In experiments on ZnIn2Te4 (I-4), the band gap is 1.4 eV (indirect, photoconductivity). When defect chalcopyrite zinc indium telluride is calculated with an optimally tuned hybrid with spin-orbit coupling, the calculated band gap is 1.65 eV.

When SrBi2Te4 (R-3m) is calculated with rev-vdW-DF2, the density is 6.76 g/cm³ and the energy above competing phases is 37 meV/atom.

When LiTl(CN)4 (P-43m) is calculated with r2SCAN, the mean electron mass is 18.94 m_e.

When NbFeSb (F-43m) is calculated with r2SCAN, the electronic permittivity is 21.92.

When Mg2Pt3O8 (R-3m) is calculated with r2SCAN, the volume is 11.7 Å³/atom.

When La2B3C2 (Cmmm, No. 65) is calculated with r2SCAN, the energy of formation is -0.46 eV/atom.

We ran r2SCAN on a (1-11) slab of Al2Au3Cu4 (P-1, No. 2) and found that its work function is 4.84 eV.

When a (320) slab of GaCdSbTe (Pca21, No. 29) is calculated with r2SCAN+rVV10, the surface energy is 0.45 J/m2.

When a (001) slab of CuLaBaSe3 (Pnma, No. 62) is calculated with r2SCAN+rVV10, the surface energy is 0.71 J/m2.

We ran linear response in r2SCAN on Ti8C2N3 (R-3m, No. 166) (spin-orbit: if heavy) and found that its electron-phonon coupling λ is 0.32.

When La7Rh5 (C2/m) is calculated with r2SCAN, the net moment is 0.00 μB/atom.

When AlInZnTe4 (I-4, No. 82) is calculated with r2SCAN, the energy of formation is -0.54 eV/atom.

When AuPd2 (Immm, No. 71) is calculated with r2SCAN, the shear modulus is 39 GPa and the Young's modulus is 110 GPa.

We ran HSE06, with r2SCAN's spin-orbit correction on CdMgGe2P4 (I-4, No. 82) (wavelength: 213, thickness: 1200, diameter: 40, bias: 3, gap: HSE06, bands: hse06) and found that its calculated band gap in the photodiode is 2.18 eV.

When cesium tetrafluoroarsenite (P21, No. 4) is calculated with PBE0, the static permittivity is 6.4.

When PbGeSe2 (Pm, No. 6) is calculated with r2SCAN+rVV10, the density is 6.73 g/cm³, the energy above competing phases is 56 meV/atom and the cohesive energy is 3.54 eV/atom.